Simulation summary

Calculations on Bi2O3 (No. 5) with r2SCAN+D4 yield a crystal density of 9.20 g/cm^3. Experimentally, Bi2O3 (bismite, P21/c) has a density of 9 g/cm³. Calculations on LiFeO2 (I-42d) (transition: Néel) with r2SCAN linear response, Monte Carlo yield a Néel point calculated by the linear-response method of 910 K. In the lab, LiFeO2 (tetragonal, I41/amd) shows a Néel temperature of 315 K (approximate). Calculations on RbCrCl3 (No. 140) with DFT-PBEsol yield a W (frontier d-orbital bandwidth) of 2.76 eV, a magnitude of the largest tight-binding hopping matrix element of the frontier d bands of 0.362 eV and an energy spread of the frontier d-orbital levels of 1.00 eV. Calculations on Hf5Bi3N (No. 193) with DFT (r2SCAN) yield a crystal density of 13.91 g/cm^3, a decomposition energy ΔE_d (compound minus competing phases) of 179 meV per atom, a cohesive energy E_c of 5.27 eV atom⁻¹ and a Fermi-level density of states of 0.66 per eV per atom. With DFT (r2SCAN), we obtain for CrAsO4 (No. 14) a V/N of 9.5 A^3/atom. With DFT-PBE, we obtain for NiPdF6 (R-3) a V/N of 12.5 A^3/atom. With r2SCAN+rVV10, we obtain for CsCu3S2 (No. 164) a V/N of 26.2 A^3/atom. With r2SCAN+rVV10, we obtain for Cs2LaLuO4 (No. 12) a net magnetic moment μ of 0.00 μB per atom. With r2SCAN+rVV10, we obtain for Cs2K2AuBi (No. 31) a V/N of 41.0 A^3/atom. Calculations on RaSi2O3S2 (Cmc21) with r2SCAN+rVV10 yield a net magnetic moment μ of 0.00 μB per atom. With DFT (r2SCAN), we obtain for Lu2AsS (No. 141) a net magnetic moment μ of 0.00 μB per atom. Calculations on Zr2Ti4Ag3 (No. 139) with DFT (r2SCAN) yield a crystal density of 7.01 g/cm^3, a decomposition energy ΔE_d (compound minus competing phases) of 21 meV per atom, a cohesive energy E_c of 4.35 eV atom⁻¹ and a Fermi-level density of states of 0.57 per eV per atom.